Simulation summary

[DFT (r2SCAN)] a-InGaZnO₄ (cooling rate 3 K/ps), O vacancy (charge +1; the missing O was bonded to 2 In and 1 Zn; nearest metals Zn at 1.9 Å, In at 2.0 Å, In at 2.0 Å, Ga at 3.3 Å and Zn at 3.6 Å) (remark: not checked against measurements; a learned potential made the glass; this form is never the stable one in HSE06): rms width of the whole ESR spectrum from In, Ga and H hyperfine coupling = 198.7 mT, RMS field spread σ_B of the whole In, Ga and H EPR hyperfine pattern about its center of gravity (largest single-nucleus contribution excluded) = 135.4 mT, unpaired-spin participation ratio relative to the cell size (about 170 atoms) = 0.081